Computed values

Crystal & Symmetry & Case & Functional & Computed band gap [eV] \\
\hline
InGa₄N₄Sb & Cm, #8 & - & HSE12 & 0.00 \\
NiCu₄Sn & F4̄3m, #216 & at the lattice parameters of AuCu₄Sn & PBEsol & 0.00 \\